Calculated properties

Eu(OH)3 in P63/m was studied in r2SCAN, where its shear modulus μ equals 26.4 GPa, its Young's modulus equals 70.9 GPa, its lateral contraction ratio ν equals 0.34, its density ρ equals 5.28 g/cm³, its B equals 71.9 GPa and its universal anisotropy index A^U equals 0.78. In experiments on it, the density is 5.37 g/cm³.
Within HSE06, K4FeO4 in P-1 is found to have a maximum absolute local magnetic moment on Fe (atomic-sphere integration) of 3.03 μ_B and a maximum absolute local magnetic moment on O (atomic-sphere integration) of 0.13 μ_B.